crystal & system & functional & remark & result \\
\hline
gaseous Ru(MeCp)2 & name: bis(methylcyclopentadienyl)ruthenium & binary-encounter-Bethe (BEB) theory on G0W0 levels//ωB97X-D3(BJ) & not checked against measurements & maximum of the total ionization cross section σ_ion(E) for electron collisions 38.4 Å²; peak position of the electron-impact ionization cross section 70 eV \\
gaseous SnCl(OMe) & name: chloro(methoxo)tin & binary-encounter-Bethe (BEB) theory on Hartree-Fock orbitals with an ωB97M-V threshold & this method missed its lab check & maximum of the total ionization cross section σ_ion(E) for electron collisions 11.2 Å² \\